amorphous WO3 with 4.1 OH/nm² (model of the native oxide on W), reaction C5H13O3Si* + H2O → C5H14O3Si + OH* at a full inhibitor layer of trimethoxy(propyl)silane (bound by Si(nPr)(OMe)3 + H* → SiC5H13O2* + CH4O; 2.0 per nm²), 1.46 nm² periodic slab model by r2SCAN+rVV10 (remark: one patch of a glass that a learned potential made) → d_O-W (new bond, product state) 1.87 Å